{"formula": "cadmium aluminum phosphide Cd7AlP16", "sg": "P1", "xc": "r²SCANh", "calculated density [g/cm³]": 3.96}
{"formula": "(CO2)5(BCl3)", "sg": "R3", "xc": "r²SCAN+rVV10", "calculated density [g/cm³]": 1.64, "atomization energy per atom [eV per atom]": 5.38}
{"formula": "intermetallic K4IrGaSn9", "sg": "I4mm", "xc": "r²SCAN+rVV10", "calculated density [g/cm³]": 4.65, "energy above the convex hull of competing phases [meV atom⁻¹]": 116, "atomization energy per atom [eV per atom]": 3.22, "N(EF) [per eV per atom]": 0.10}
{"formula": "Ta2Sb3S4", "sg": "P2_1/m", "xc": "r²SCAN+D4", "calculated density [g/cm³]": 6.91, "energy above the convex hull of competing phases [meV atom⁻¹]": 34, "N(EF) [per eV per atom]": 0.37}
{"formula": "Ti6Ni17Ge4Si3", "sg": "I4mm", "xc": "DFT (PBEsol)", "calculated density [g/cm³]": 7.74, "energy above the convex hull of competing phases [meV atom⁻¹]": 7, "N(EF) [per eV per atom]": 0.60}
{"formula": "Ta7V12WS38", "sg": "P3", "xc": "r2SCAN meta-GGA", "calculated density [g/cm³]": 4.82, "energy above the convex hull of competing phases [meV atom⁻¹]": 44, "atomization energy per atom [eV per atom]": 5.11, "N(EF) [per eV per atom]": 0.21}
{"formula": "tetragonal sodium thioantimonate", "sg": "P-42_1c", "xc": "r2SCAN meta-GGA", "calculated density [g/cm³]": 2.84, "energy above the convex hull of competing phases [meV atom⁻¹]": -15, "atomization energy per atom [eV per atom]": 3.14}
{"formula": "magnesium zirconium oxide Mg3Zr9O2", "sg": "P321", "xc": "r2SCAN meta-GGA", "calculated density [g/cm³]": 5.38, "energy above the convex hull of competing phases [meV atom⁻¹]": 77, "atomization energy per atom [eV per atom]": 5.23, "N(EF) [per eV per atom]": 0.75}
{"formula": "Ba24Ca24Mg23Si3P46", "sg": "Cm", "case": "spin-paired calculation", "xc": "LAK", "calculated density [g/cm³]": 3.26}
{"formula": "Ge31ReTe8Se24", "sg": "R3m", "xc": "r²SCAN+rVV10", "calculated density [g/cm³]": 5.74, "energy above the convex hull of competing phases [meV atom⁻¹]": 120, "atomization energy per atom [eV per atom]": 3.50, "N(EF) [per eV per atom]": 0.02}
{"formula": "manganese aluminum silicide Mn2Al3Si", "sg": "C2", "xc": "r2SCAN meta-GGA", "calculated density [g/cm³]": 4.55, "energy above the convex hull of competing phases [meV atom⁻¹]": 79, "atomization energy per atom [eV per atom]": 3.86, "N(EF) [per eV per atom]": 0.28}
{"formula": "Zn7Ge(SH)8Cl8", "sg": "P1", "xc": "r2SCAN meta-GGA", "calculated density [g/cm³]": 2.65, "energy above the convex hull of competing phases [meV atom⁻¹]": 22, "atomization energy per atom [eV per atom]": 2.86}
{"formula": "CsY4Ge5", "sg": "Cmcm", "xc": "r2SCAN meta-GGA", "calculated density [g/cm³]": 5.00, "atomization energy per atom [eV per atom]": 4.46, "N(EF) [per eV per atom]": 0.495}
{"formula": "PbLu5Y6O18", "sg": "Pm", "xc": "r2SCAN meta-GGA", "calculated density [g/cm³]": 7.20, "atomization energy per atom [eV per atom]": 6.90}
{"formula": "intermetallic Ta2Co3Ru", "sg": "P6_3/mmc", "xc": "r2SCAN meta-GGA", "calculated density [g/cm³]": 13.28, "energy above the convex hull of competing phases [meV atom⁻¹]": 74, "atomization energy per atom [eV per atom]": 6.20, "N(EF) [per eV per atom]": 1.19}
{"formula": "intermetallic Mn3Pd2", "sg": "C2/m", "xc": "r²SCAN+rVV10", "calculated density [g/cm³]": 8.65, "energy above the convex hull of competing phases [meV atom⁻¹]": 28, "atomization energy per atom [eV per atom]": 4.26, "N(EF) [per eV per atom]": 0.41}